Task: estimate the GGA-PBEsol result for AlCoCu2 (P3m1) (at the lattice parameters of Ir2CoAl) (remark: doubtful).
Answer: net moment 0.30 μB/atom

Q: What does GGA-PBEsol give for a sheet of CoSb2Se4?
A: The net moment is 0.15 μB/atom.

Q: What does HSEsol give for KCoF3 (P4/mmm) (-3% uniaxial strain along [100], other dimensions held)?
A: The net moment is 0.00 μB/atom.

Q: What does PBE+U give for Li14MnFeO9 (P1)?
A: The net moment is 0.36 μB/atom.

Task: estimate the LAK result for PdCo3 (Cmmm).
Answer: net moment 1.53 μB/atom

Q: What does GGA-PBE give for O3RuSr (Pm-3m) (at the lattice parameters of SrFeO3)?
A: The net moment is 0.22 μB/atom.
Experiment gives unstrained O3RuSr (Pnma) a saturation moment per atom of 0.32 μB.

Task: estimate the GGA-PBE result for CoFe3 (R-3m) (+1% strain applied along the [11-20] axis) (remark: doubtful).
Answer: net moment 1.41 μB/atom
In experiments on unstrained CoFe3 (phase not stated), the saturation moment per atom is 2.5 μB (approximate peak value of Fe-Co alloys near this composition).

Task: estimate the r²SCAN result for Fe4Li3NiO8 (C2/m).
Answer: net moment 0.44 μB/atom